Relaxed structures from a DFT study of the etch step (*N)Si(OH)3 + H2O(g) → *NH + Si(OH)4(g) (H2O breaking the last Si-N back bond, with a neighbouring group of the surface as the proton's relay; once the site has reacted with 2 H2O) on amorphous Si3N4 with 4.3 NH2 and 4.3 NH per nm²

They can include metastable forms, forms that only their symmetry keeps from distorting, and reference structures, such as a clean host or a free molecule. Many lattices were held, and may come from another functional. Learned potentials proposed many of the starting structures, and made any amorphous part.

A slab (29 H, 45 N and 30 Si atoms), relaxed in r2SCAN+rVV10 with the first 39 atoms held:
104
Lattice="10.7284 0 0 0.5929 10.8538 0 0 0 25" pbc="T T F"
H 2.188 4.547 6
H 5.754 2.33 6.18
H 10.494 4.261 6.169
H 3.997 7.335 6.398
H 6.981 8.052 6.418
H 3.483 2.948 6.589
H 6.258 10.457 6.727
H 5.228 4.859 6.786
Si 1.007 4.577 6.898
H 1.956 8.568 7.009
H 10.335 1.802 7.179
N 3.734 6.919 7.282
Si 5.192 1.868 7.478
N 3.711 2.662 7.536
N 8.811 6.255 7.483
H 2.967 10.382 7.474
N 5.474 0.144 7.553
H 8.732 0.884 7.606
H 11.187 8.916 7.608
N 0.959 6.191 7.706
Si 7.428 7.49 7.714
N 8.138 0.096 7.828
Si 4.791 5.75 7.882
Si 2.231 7.385 7.867
N 10.335 8.554 8.019
N 1.193 3.546 8.275
Si 10.277 6.88 8.401
N 3.258 10.443 8.433
Si 10.619 2.415 8.501
N 6.178 6.616 8.522
Si 6.697 0.455 8.707
N 6.376 2.136 8.839
Si 2.889 3.427 8.774
Si 9.291 9.658 8.783
Si 8.696 4.95 8.914
N 7.897 8.588 8.904
N 9.094 3.269 8.985
N 3.942 4.813 9.137
N 2.371 7.853 9.543
Si 2.261 0.79 9.644
N 0.539 1.148 9.586
Si 3.485 9.261 9.637
Si 7.471 3.044 9.83
N 9.794 5.974 9.778
N 7.275 4.746 9.872
N 3.081 2.252 10.002
N 4.987 8.628 9.984
Si 6.654 8.912 10.052
Si 6.445 6.2 10.206
N 9.668 10.436 10.317
N 7.114 10.534 10.344
Si 3.929 5.088 10.825
Si 10.511 0.278 10.899
N 3.404 10.55 10.868
Si 1.974 7.059 11.087
N 7.107 7.562 11.067
N 5.037 6.275 11.24
N 2.301 5.349 11.276
Si 10.039 5.787 11.43
N 7.703 2.548 11.469
Si 8.433 10.336 11.516
Si 3.653 2.449 11.634
N 4.656 3.782 11.582
Si 4.7 7.923 11.583
N 11.112 7.11 11.708
N 10.503 4.149 11.778
N 0.98 9.778 11.755
N 3.048 7.967 12.122
N 4.747 1.259 12.244
N 10.232 1.41 12.165
Si 9.348 2.882 12.246
Si 4.471 10.642 12.256
Si 1.415 4.289 12.399
Si 6.438 1.802 12.542
H 5.101 4.016 12.466
N 8.757 6.047 12.529
Si 10.65 8.588 12.467
N 8.964 8.884 12.451
N 5.429 9.223 12.476
N 2.286 2.82 12.615
Si 7.921 7.514 12.551
N 7.397 0.423 12.887
H 1.687 2.043 12.889
Si 2.193 9.302 12.9
H 10.148 0.919 13.048
H 8.657 5.369 13.276
H 5.764 9.03 13.419
N 3.225 10.534 13.496
H 7.836 10.693 13.699
N 6.193 2.87 13.859
N 9.072 3.268 13.92
N 0.938 8.578 13.927
N 1.256 4.962 13.989
N 7.01 7.575 14.041
H 0.998 5.944 14.059
H 6.939 3.445 14.222
H 6.364 6.804 14.178
H 9.906 3.686 14.333
H 8.721 2.531 14.52
H 5.414 2.74 14.485
H 3.502 10.503 14.47
H 2.064 4.804 14.579
H 0.651 9.112 14.74
H 7.611 7.622 14.857

A slab (33 H, 45 N, 4 O and 31 Si atoms), relaxed in r2SCAN+rVV10 with the first 39 atoms held:
113
Lattice="10.7284 0 0 0.5929 10.8538 0 0 0 25" pbc="T T F"
H 2.188 4.547 6
H 5.754 2.33 6.18
H 10.494 4.261 6.169
H 3.997 7.335 6.398
H 6.981 8.052 6.418
H 3.483 2.948 6.589
H 6.258 10.457 6.727
H 5.228 4.859 6.786
Si 1.007 4.577 6.898
H 1.956 8.568 7.009
H 10.335 1.802 7.179
N 3.734 6.919 7.282
Si 5.192 1.868 7.478
N 3.711 2.662 7.536
N 8.811 6.255 7.483
H 2.967 10.382 7.474
N 5.474 0.144 7.553
H 8.732 0.884 7.606
H 11.187 8.916 7.608
N 0.959 6.191 7.706
Si 7.428 7.49 7.714
N 8.138 0.096 7.828
Si 4.791 5.75 7.882
Si 2.231 7.385 7.867
N 10.335 8.554 8.019
N 1.193 3.546 8.275
Si 10.277 6.88 8.401
N 3.258 10.443 8.433
Si 10.619 2.415 8.501
N 6.178 6.616 8.522
Si 6.697 0.455 8.707
N 6.376 2.136 8.839
Si 2.889 3.427 8.774
Si 9.291 9.658 8.783
Si 8.696 4.95 8.914
N 7.897 8.588 8.904
N 9.094 3.269 8.985
N 3.942 4.813 9.137
N 2.371 7.853 9.543
Si 2.254 0.782 9.64
N 0.535 1.144 9.585
Si 3.492 9.261 9.639
Si 7.468 3.048 9.833
N 9.795 5.977 9.779
N 7.272 4.749 9.865
N 3.079 2.244 9.985
N 4.992 8.635 10.003
Si 6.66 8.909 10.056
Si 6.447 6.205 10.208
N 9.672 10.428 10.318
N 7.121 10.532 10.348
Si 3.932 5.092 10.828
Si 10.497 0.29 10.905
N 3.4 10.549 10.868
Si 1.979 7.065 11.097
N 7.112 7.562 11.071
N 5.035 6.277 11.235
N 2.305 5.356 11.287
Si 10.026 5.786 11.43
N 7.695 2.566 11.476
Si 8.433 10.319 11.524
Si 3.672 2.436 11.594
N 4.644 3.786 11.596
Si 4.714 7.921 11.602
N 11.114 7.098 11.726
N 10.5 4.154 11.783
N 0.971 9.804 11.79
N 3.049 7.978 12.138
N 4.758 1.251 12.198
N 10.231 1.428 12.159
Si 9.331 2.887 12.257
Si 4.476 10.643 12.262
Si 1.412 4.282 12.382
Si 10.653 8.589 12.447
N 8.972 8.869 12.434
H 5.108 3.992 12.479
N 8.732 6.024 12.518
N 5.423 9.219 12.504
Si 6.443 1.788 12.555
H 1.564 2.047 12.629
N 2.271 2.787 12.57
Si 7.919 7.508 12.569
N 7.373 0.391 12.873
Si 2.21 9.332 12.899
H 10.29 0.998 13.078
H 8.678 5.364 13.288
H 5.59 9.028 13.487
N 3.266 10.517 13.54
H 7.578 0.011 13.787
N 6.164 2.835 13.877
N 9.069 3.25 13.936
N 0.911 8.699 13.936
N 1.245 4.866 14.002
H 0.783 5.756 14.13
N 7.051 7.528 14.059
H 3.08 2.461 14.288
H 6.919 3.378 14.272
H 9.946 3.57 14.351
H 8.718 2.486 14.504
H 5.44 2.576 14.538
H 6.829 6.65 14.506
H 1.102 7.871 14.492
H 2.044 4.798 14.62
H 7.286 8.23 14.745
H 10.586 9.682 14.935
Si 2.438 0.541 14.995
O 3.383 1.874 15.018
O 0.91 1.083 15.152
H 0.15 0.501 15.359
O 10.035 10.357 15.433
O 3.476 10.409 16.23
H 9.93 10.003 16.321
H 3.383 10.792 17.106

A slab (33 H, 45 N, 4 O and 31 Si atoms), relaxed in r2SCAN+rVV10 with the first 39 atoms held:
113
Lattice="10.7284 0 0 0.5929 10.8538 0 0 0 25" pbc="T T F"
H 2.188 4.547 6
H 5.754 2.33 6.18
H 10.494 4.261 6.169
H 3.997 7.335 6.398
H 6.981 8.052 6.418
H 3.483 2.948 6.589
H 6.258 10.457 6.727
H 5.228 4.859 6.786
Si 1.007 4.577 6.898
H 1.956 8.568 7.009
H 10.335 1.802 7.179
N 3.734 6.919 7.282
Si 5.192 1.868 7.478
N 3.711 2.662 7.536
N 8.811 6.255 7.483
H 2.967 10.382 7.474
N 5.474 0.144 7.553
H 8.732 0.884 7.606
H 11.187 8.916 7.608
N 0.959 6.191 7.706
Si 7.428 7.49 7.714
N 8.138 0.096 7.828
Si 4.791 5.75 7.882
Si 2.231 7.385 7.867
N 10.335 8.554 8.019
N 1.193 3.546 8.275
Si 10.277 6.88 8.401
N 3.258 10.443 8.433
Si 10.619 2.415 8.501
N 6.178 6.616 8.522
Si 6.697 0.455 8.707
N 6.376 2.136 8.839
Si 2.889 3.427 8.774
Si 9.291 9.658 8.783
Si 8.696 4.95 8.914
N 7.897 8.588 8.904
N 9.094 3.269 8.985
N 3.942 4.813 9.137
N 2.371 7.853 9.543
N 0.533 1.146 9.57
Si 3.5 9.248 9.626
Si 2.247 0.777 9.653
Si 7.463 3.047 9.839
N 9.796 5.988 9.792
N 7.279 4.751 9.874
N 3.073 2.24 9.994
N 5.001 8.639 10.006
Si 6.665 8.908 10.049
Si 6.443 6.203 10.21
N 7.1 10.532 10.341
N 9.636 10.484 10.303
Si 3.934 5.081 10.827
Si 10.461 0.341 10.883
N 3.379 10.508 10.886
Si 1.992 7.046 11.094
N 7.099 7.565 11.073
N 5.03 6.273 11.227
N 2.304 5.337 11.305
N 7.693 2.561 11.484
N 4.688 3.773 11.547
Si 10.024 5.806 11.454
Si 8.413 10.368 11.519
Si 3.673 2.445 11.61
Si 4.743 7.916 11.605
N 0.403 7.119 11.749
N 0.944 9.818 11.694
N 10.479 4.169 11.806
N 3.061 7.977 12.104
N 4.775 1.263 12.18
N 10.18 1.422 12.167
Si 9.319 2.888 12.273
Si 4.533 10.65 12.265
Si 1.397 4.254 12.403
Si 10.634 8.63 12.372
N 8.961 8.897 12.397
H 5.088 4.005 12.456
N 5.455 9.201 12.535
Si 6.43 1.812 12.568
N 2.308 2.819 12.585
N 8.769 6.088 12.575
Si 7.89 7.539 12.584
Si 2.299 9.45 12.66
N 7.371 0.426 12.896
H 10.54 1.102 13.064
H 8.569 5.334 13.226
H 1.952 2.142 13.251
N 3.276 10.559 13.449
H 5.406 9.116 13.55
H 7.783 10.7 13.706
N 6.114 2.837 13.897
N 9.02 3.279 13.939
N 0.979 8.771 13.873
N 1.206 4.833 14.026
N 7.014 7.454 14.059
H 0.557 5.592 14.189
H 6.809 3.436 14.313
H 9.881 3.595 14.383
H 1.221 7.958 14.433
H 8.621 2.533 14.498
H 5.318 2.632 14.49
H 0.834 9.577 14.504
H 2.043 4.964 14.58
H 6.7 8.262 14.575
H 7.33 6.74 14.701
O 1.011 0.545 15.05
Si 2.758 0.069 15.165
O 5.065 10.422 15.212
O 3.231 1.621 15.619
H 2.476 2.217 15.637
H 4.98 0.175 15.758
H 0.626 0.602 15.932
O 2.896 9.729 16.26
H 3.685 9.272 16.566

A slab (33 H, 45 N, 4 O and 31 Si atoms), relaxed in r2SCAN+rVV10 with the first 39 atoms held:
113
Lattice="10.7284 0 0 0.5929 10.8538 0 0 0 25" pbc="T T F"
H 2.188 4.547 6
H 5.754 2.33 6.18
H 10.494 4.261 6.169
H 3.997 7.335 6.398
H 6.981 8.052 6.418
H 3.483 2.948 6.589
H 6.258 10.457 6.727
H 5.228 4.859 6.786
Si 1.007 4.577 6.898
H 1.956 8.568 7.009
H 10.335 1.802 7.179
N 3.734 6.919 7.282
Si 5.192 1.868 7.478
N 3.711 2.662 7.536
N 8.811 6.255 7.483
H 2.967 10.382 7.474
N 5.474 0.144 7.553
H 8.732 0.884 7.606
H 11.187 8.916 7.608
N 0.959 6.191 7.706
Si 7.428 7.49 7.714
N 8.138 0.096 7.828
Si 4.791 5.75 7.882
Si 2.231 7.385 7.867
N 10.335 8.554 8.019
N 1.193 3.546 8.275
Si 10.277 6.88 8.401
N 3.258 10.443 8.433
Si 10.619 2.415 8.501
N 6.178 6.616 8.522
Si 6.697 0.455 8.707
N 6.376 2.136 8.839
Si 2.889 3.427 8.774
Si 9.291 9.658 8.783
Si 8.696 4.95 8.914
N 7.897 8.588 8.904
N 9.094 3.269 8.985
N 3.942 4.813 9.137
N 2.371 7.853 9.543
Si 2.25 0.791 9.639
N 0.534 1.134 9.575
Si 3.483 9.258 9.633
Si 7.465 3.045 9.836
N 9.793 5.977 9.779
N 7.275 4.746 9.868
N 3.074 2.25 9.995
N 4.987 8.631 9.971
Si 6.66 8.915 10.054
Si 6.453 6.199 10.204
N 9.675 10.414 10.324
N 7.119 10.538 10.344
Si 3.925 5.088 10.823
Si 10.496 0.291 10.912
N 3.399 10.557 10.879
Si 1.967 7.063 11.084
N 7.11 7.563 11.067
N 5.041 6.267 11.231
N 2.295 5.357 11.272
Si 10.03 5.809 11.434
N 7.677 2.558 11.48
Si 8.436 10.35 11.533
Si 3.636 2.454 11.621
N 4.651 3.779 11.575
Si 4.714 7.909 11.562
N 11.103 7.144 11.693
N 10.484 4.173 11.796
N 0.998 9.824 11.818
N 10.146 1.411 12.143
N 3.061 7.962 12.118
N 4.723 1.264 12.231
Si 4.528 10.627 12.198
Si 9.319 2.89 12.257
Si 1.395 4.304 12.391
N 5.455 9.212 12.435
H 5.073 4.006 12.474
N 8.75 6.06 12.534
Si 10.642 8.608 12.496
N 8.959 8.899 12.467
Si 6.418 1.813 12.568
N 2.268 2.839 12.584
Si 7.92 7.526 12.562
N 7.336 0.412 12.889
Si 2.181 9.244 12.927
H 10.573 1.13 13.027
H 1.729 2.13 13.089
H 8.658 5.382 13.282
H 5.859 9.025 13.356
N 3.403 10.29 13.67
H 7.863 10.736 13.746
N 6.125 2.843 13.898
N 9.045 3.287 13.926
N 0.936 8.531 13.943
N 1.26 4.956 13.993
N 7 7.6 14.033
H 0.855 5.887 14.078
H 4.033 9.625 14.132
H 6.84 3.434 14.293
H 6.437 6.79 14.268
H 9.872 3.699 14.355
O 1.101 1.057 14.504
H 8.666 2.561 14.523
H 5.323 2.669 14.494
H 2.126 4.969 14.521
H 2.778 2.692 14.76
H 0.714 9.081 14.768
H 7.517 7.889 14.853
Si 2.615 0.522 15.217
H 0.543 1.455 15.18
O 3.291 2.052 15.27
O 4.731 10.666 15.694
H 4.757 0.478 16
O 2.361 10.663 16.462
H 2.966 10.238 17.077

A slab (33 H, 45 N, 4 O and 31 Si atoms), relaxed in r2SCAN+rVV10 with the first 39 atoms held:
113
Lattice="10.7284 0 0 0.5929 10.8538 0 0 0 25" pbc="T T F"
H 2.188 4.547 6
H 5.754 2.33 6.18
H 10.494 4.261 6.169
H 3.997 7.335 6.398
H 6.981 8.052 6.418
H 3.483 2.948 6.589
H 6.258 10.457 6.727
H 5.228 4.859 6.786
Si 1.007 4.577 6.898
H 1.956 8.568 7.009
H 10.335 1.802 7.179
N 3.734 6.919 7.282
Si 5.192 1.868 7.478
N 3.711 2.662 7.536
N 8.811 6.255 7.483
H 2.967 10.382 7.474
N 5.474 0.144 7.553
H 8.732 0.884 7.606
H 11.187 8.916 7.608
N 0.959 6.191 7.706
Si 7.428 7.49 7.714
N 8.138 0.096 7.828
Si 4.791 5.75 7.882
Si 2.231 7.385 7.867
N 10.335 8.554 8.019
N 1.193 3.546 8.275
Si 10.277 6.88 8.401
N 3.258 10.443 8.433
Si 10.619 2.415 8.501
N 6.178 6.616 8.522
Si 6.697 0.455 8.707
N 6.376 2.136 8.839
Si 2.889 3.427 8.774
Si 9.291 9.658 8.783
Si 8.696 4.95 8.914
N 7.897 8.588 8.904
N 9.094 3.269 8.985
N 3.942 4.813 9.137
N 2.371 7.853 9.543
Si 2.25 0.791 9.639
N 0.534 1.133 9.574
Si 3.483 9.258 9.634
Si 7.465 3.045 9.835
N 9.792 5.978 9.778
N 7.275 4.746 9.868
N 3.072 2.251 9.997
N 4.987 8.632 9.97
Si 6.659 8.916 10.053
Si 6.453 6.199 10.204
N 9.676 10.412 10.324
N 7.12 10.539 10.344
Si 3.925 5.089 10.823
Si 10.496 0.289 10.911
N 3.399 10.557 10.88
Si 1.967 7.063 11.083
N 7.109 7.564 11.068
N 5.042 6.267 11.231
N 2.295 5.358 11.27
Si 10.03 5.808 11.433
N 7.677 2.56 11.479
Si 8.437 10.347 11.532
Si 3.636 2.455 11.623
N 4.648 3.78 11.58
Si 4.715 7.909 11.562
N 11.103 7.143 11.693
N 10.487 4.172 11.794
N 0.999 9.823 11.819
N 10.146 1.411 12.14
N 3.062 7.962 12.116
N 4.723 1.264 12.232
Si 4.525 10.627 12.201
Si 9.321 2.891 12.256
Si 1.397 4.311 12.395
N 5.453 9.212 12.436
H 5.073 4.008 12.477
N 8.748 6.058 12.531
Si 10.644 8.606 12.497
N 8.962 8.898 12.467
Si 6.419 1.812 12.567
N 2.269 2.842 12.594
Si 7.922 7.525 12.562
N 7.336 0.41 12.885
Si 2.182 9.242 12.927
H 10.569 1.127 13.025
H 1.703 2.122 13.052
H 8.664 5.384 13.285
H 5.864 9.024 13.354
N 3.4 10.29 13.673
H 7.898 10.749 13.752
N 6.13 2.837 13.9
N 9.047 3.289 13.924
N 0.938 8.526 13.943
N 1.257 4.97 13.991
N 7.004 7.605 14.034
H 0.905 5.922 14.072
H 4.032 9.633 14.146
H 6.843 3.434 14.29
H 6.436 6.799 14.272
H 9.873 3.705 14.352
O 1.078 1.054 14.485
H 8.667 2.567 14.524
H 5.328 2.666 14.496
H 2.827 2.639 14.643
H 2.097 4.915 14.556
H 0.718 9.073 14.771
H 7.528 7.888 14.853
Si 2.577 0.513 15.225
H 0.504 1.431 15.159
O 3.289 2.026 15.232
O 4.655 10.632 15.779
H 4.739 0.441 15.931
O 2.283 10.676 16.458
H 2.873 10.268 17.098

A slab (33 H, 45 N, 4 O and 31 Si atoms), relaxed in r2SCAN+rVV10 with the first 39 atoms held:
113
Lattice="10.7284 0 0 0.5929 10.8538 0 0 0 25" pbc="T T F"
H 2.188 4.547 6
H 5.754 2.33 6.18
H 10.494 4.261 6.169
H 3.997 7.335 6.398
H 6.981 8.052 6.418
H 3.483 2.948 6.589
H 6.258 10.457 6.727
H 5.228 4.859 6.786
Si 1.007 4.577 6.898
H 1.956 8.568 7.009
H 10.335 1.802 7.179
N 3.734 6.919 7.282
Si 5.192 1.868 7.478
N 3.711 2.662 7.536
N 8.811 6.255 7.483
H 2.967 10.382 7.474
N 5.474 0.144 7.553
H 8.732 0.884 7.606
H 11.187 8.916 7.608
N 0.959 6.191 7.706
Si 7.428 7.49 7.714
N 8.138 0.096 7.828
Si 4.791 5.75 7.882
Si 2.231 7.385 7.867
N 10.335 8.554 8.019
N 1.193 3.546 8.275
Si 10.277 6.88 8.401
N 3.258 10.443 8.433
Si 10.619 2.415 8.501
N 6.178 6.616 8.522
Si 6.697 0.455 8.707
N 6.376 2.136 8.839
Si 2.889 3.427 8.774
Si 9.291 9.658 8.783
Si 8.696 4.95 8.914
N 7.897 8.588 8.904
N 9.094 3.269 8.985
N 3.942 4.813 9.137
N 2.371 7.853 9.543
Si 2.255 0.782 9.641
N 0.535 1.146 9.585
Si 3.489 9.261 9.637
Si 7.471 3.044 9.834
N 9.803 5.963 9.782
N 7.273 4.746 9.87
N 3.071 2.25 9.996
N 4.988 8.625 9.983
Si 6.654 8.911 10.055
Si 6.447 6.204 10.207
N 9.661 10.442 10.321
N 7.111 10.535 10.343
Si 3.924 5.104 10.82
Si 10.507 0.274 10.902
N 3.406 10.548 10.863
Si 1.961 7.081 11.086
N 7.116 7.561 11.065
N 2.288 5.367 11.245
N 5.036 6.281 11.24
Si 10.026 5.798 11.443
N 7.697 2.555 11.479
Si 8.423 10.341 11.521
Si 3.65 2.441 11.612
N 4.609 3.799 11.614
Si 4.694 7.929 11.587
N 11.1 7.119 11.717
N 0.974 9.776 11.757
N 10.501 4.167 11.851
N 3.041 7.972 12.128
N 4.739 1.263 12.229
N 10.25 1.421 12.166
Si 9.332 2.876 12.277
Si 4.462 10.645 12.267
Si 1.429 4.317 12.368
H 5.095 4.006 12.484
N 8.734 6.043 12.53
Si 10.64 8.599 12.481
N 8.953 8.892 12.461
N 5.431 9.228 12.472
Si 6.423 1.809 12.56
H 1.527 2.054 12.593
N 2.241 2.794 12.584
Si 7.911 7.519 12.563
N 7.386 0.43 12.89
Si 2.186 9.311 12.917
H 10.19 0.936 13.057
H 8.673 5.385 13.3
H 5.711 9.025 13.431
N 3.225 10.531 13.486
H 7.837 10.707 13.709
N 6.13 2.866 13.871
N 9.002 3.193 13.945
N 0.929 8.585 13.935
N 1.457 5.054 13.966
H 1.059 5.995 14.004
N 7.009 7.574 14.05
H 2.896 2.569 14.242
H 6.853 3.454 14.259
H 2.42 5.158 14.285
H 6.477 6.74 14.275
H 8.51 2.453 14.436
H 5.345 2.699 14.489
H 9.836 3.396 14.492
H 3.316 10.747 14.471
H 0.667 9.116 14.758
H 7.572 7.819 14.857
O 3.201 2.445 15.181
H 0.974 3.985 15.204
O 0.749 3.257 15.863
O 1.471 0.684 16.175
Si 1.969 2.252 16.228
H 1.242 0.315 17.03
O 2.491 2.452 17.766
H 2.46 3.346 18.11

A slab (33 H, 45 N, 4 O and 31 Si atoms), relaxed in r2SCAN+rVV10 with the first 39 atoms held:
113
Lattice="10.7284 0 0 0.5929 10.8538 0 0 0 25" pbc="T T F"
H 2.188 4.547 6
H 5.754 2.33 6.18
H 10.494 4.261 6.169
H 3.997 7.335 6.398
H 6.981 8.052 6.418
H 3.483 2.948 6.589
H 6.258 10.457 6.727
H 5.228 4.859 6.786
Si 1.007 4.577 6.898
H 1.956 8.568 7.009
H 10.335 1.802 7.179
N 3.734 6.919 7.282
Si 5.192 1.868 7.478
N 3.711 2.662 7.536
N 8.811 6.255 7.483
H 2.967 10.382 7.474
N 5.474 0.144 7.553
H 8.732 0.884 7.606
H 11.187 8.916 7.608
N 0.959 6.191 7.706
Si 7.428 7.49 7.714
N 8.138 0.096 7.828
Si 4.791 5.75 7.882
Si 2.231 7.385 7.867
N 10.335 8.554 8.019
N 1.193 3.546 8.275
Si 10.277 6.88 8.401
N 3.258 10.443 8.433
Si 10.619 2.415 8.501
N 6.178 6.616 8.522
Si 6.697 0.455 8.707
N 6.376 2.136 8.839
Si 2.889 3.427 8.774
Si 9.291 9.658 8.783
Si 8.696 4.95 8.914
N 7.897 8.588 8.904
N 9.094 3.269 8.985
N 3.942 4.813 9.137
N 2.371 7.853 9.543
Si 2.261 0.784 9.64
N 0.542 1.151 9.583
Si 3.491 9.258 9.628
Si 7.47 3.043 9.836
N 9.793 5.979 9.784
N 7.275 4.746 9.873
N 3.08 2.248 9.995
N 4.991 8.625 9.965
Si 6.656 8.915 10.052
Si 6.444 6.199 10.207
N 7.113 10.536 10.338
N 9.66 10.461 10.308
Si 3.923 5.089 10.827
Si 10.498 0.297 10.892
N 3.412 10.542 10.859
Si 1.975 7.062 11.092
N 7.085 7.565 11.081
N 5.03 6.272 11.229
N 2.297 5.354 11.282
Si 10.03 5.798 11.442
N 7.699 2.555 11.48
Si 8.43 10.339 11.513
Si 3.658 2.441 11.616
N 4.629 3.79 11.611
Si 4.732 7.924 11.566
N 0.389 7.11 11.73
N 0.977 9.793 11.729
N 10.495 4.158 11.795
N 3.063 7.97 12.126
N 4.754 1.259 12.216
N 10.246 1.425 12.167
Si 4.49 10.644 12.247
Si 9.337 2.885 12.265
Si 1.409 4.288 12.396
N 8.975 8.881 12.407
H 5.087 4.007 12.495
Si 10.657 8.609 12.453
N 5.437 9.23 12.456
Si 6.438 1.801 12.564
H 1.531 2.046 12.589
N 2.25 2.78 12.583
N 8.764 6.071 12.555
Si 7.911 7.531 12.572
Si 2.212 9.347 12.842
N 7.392 0.415 12.884
H 10.2 0.946 13.062
H 8.602 5.361 13.262
H 5.807 9.063 13.394
N 3.27 10.512 13.496
H 7.878 10.705 13.718
N 6.149 2.847 13.881
N 9.055 3.253 13.933
N 0.929 8.765 13.909
N 1.261 4.892 14.006
H 3.604 7.31 14.04
H 0.746 5.754 14.131
N 7.032 7.666 14.05
H 6.872 3.432 14.274
H 6.198 7.121 14.259
H 2.825 2.364 14.401
H 9.908 3.598 14.373
H 8.662 2.519 14.512
H 5.396 2.629 14.523
H 1.084 7.991 14.546
H 2.086 4.908 14.596
O 4.022 7.207 14.912
H 7.603 7.734 14.883
Si 2.509 0.313 15.062
H 1.05 10.4 15.145
O 3.138 1.809 15.151
H 4.044 8.104 15.282
O 0.926 0.341 15.469
O 3.96 10.169 16.057
H 3.885 10.332 17.001

A slab (33 H, 45 N, 4 O and 31 Si atoms), relaxed in r2SCAN+rVV10 with the first 39 atoms held:
113
Lattice="10.7284 0 0 0.5929 10.8538 0 0 0 25" pbc="T T F"
H 2.188 4.547 6
H 5.754 2.33 6.18
H 10.494 4.261 6.169
H 3.997 7.335 6.398
H 6.981 8.052 6.418
H 3.483 2.948 6.589
H 6.258 10.457 6.727
H 5.228 4.859 6.786
Si 1.007 4.577 6.898
H 1.956 8.568 7.009
H 10.335 1.802 7.179
N 3.734 6.919 7.282
Si 5.192 1.868 7.478
N 3.711 2.662 7.536
N 8.811 6.255 7.483
H 2.967 10.382 7.474
N 5.474 0.144 7.553
H 8.732 0.884 7.606
H 11.187 8.916 7.608
N 0.959 6.191 7.706
Si 7.428 7.49 7.714
N 8.138 0.096 7.828
Si 4.791 5.75 7.882
Si 2.231 7.385 7.867
N 10.335 8.554 8.019
N 1.193 3.546 8.275
Si 10.277 6.88 8.401
N 3.258 10.443 8.433
Si 10.619 2.415 8.501
N 6.178 6.616 8.522
Si 6.697 0.455 8.707
N 6.376 2.136 8.839
Si 2.889 3.427 8.774
Si 9.291 9.658 8.783
Si 8.696 4.95 8.914
N 7.897 8.588 8.904
N 9.094 3.269 8.985
N 3.942 4.813 9.137
N 2.371 7.853 9.543
Si 2.256 0.786 9.639
N 0.537 1.152 9.59
Si 3.484 9.261 9.637
Si 7.467 3.047 9.836
N 9.791 5.983 9.784
N 7.274 4.75 9.87
N 3.082 2.246 9.99
N 4.992 8.654 10.011
Si 6.66 8.909 10.041
Si 6.437 6.2 10.206
N 7.109 10.529 10.344
N 9.661 10.451 10.314
Si 3.913 5.088 10.828
Si 10.495 0.297 10.905
N 3.395 10.545 10.86
Si 1.965 7.069 11.098
N 7.079 7.57 11.074
N 5.02 6.275 11.21
N 2.288 5.36 11.286
Si 10.023 5.806 11.444
N 7.688 2.566 11.481
Si 8.426 10.336 11.517
Si 3.652 2.439 11.615
N 4.622 3.792 11.62
Si 4.73 7.916 11.591
N 11.105 7.122 11.734
N 10.485 4.163 11.79
N 0.967 9.802 11.766
N 3.055 7.969 12.137
N 4.752 1.247 12.195
N 10.232 1.433 12.174
Si 4.484 10.636 12.235
Si 9.323 2.896 12.261
Si 1.398 4.286 12.397
N 8.95 8.88 12.425
H 4.994 4.05 12.533
Si 10.643 8.612 12.48
Si 6.428 1.807 12.564
H 1.523 2.04 12.586
N 2.238 2.776 12.57
N 8.753 6.067 12.555
Si 7.888 7.522 12.571
N 5.419 9.195 12.562
N 7.397 0.429 12.876
Si 2.205 9.341 12.88
H 10.141 0.939 13.057
H 8.573 5.314 13.214
N 3.274 10.519 13.498
H 5.297 9.046 13.562
H 3.636 6.546 13.723
H 7.892 10.737 13.722
N 6.134 2.798 13.914
N 9.024 3.295 13.92
N 0.922 8.752 13.937
N 1.246 4.873 14.01
N 6.971 7.388 14.049
H 0.694 5.709 14.151
H 5.06 6.357 14.244
H 6.777 3.49 14.264
O 4.158 6.005 14.337
H 2.799 2.371 14.392
H 9.88 3.611 14.375
H 8.567 2.603 14.503
H 5.31 2.655 14.484
H 2.093 4.924 14.568
H 1.07 7.964 14.558
H 6.744 8.232 14.559
H 7.424 6.757 14.702
Si 2.736 0.281 15.091
O 3.198 1.841 15.116
H 1.321 10.252 15.388
O 1.27 0.104 15.783
O 4.504 10.275 15.858
H 4.628 10.44 16.795
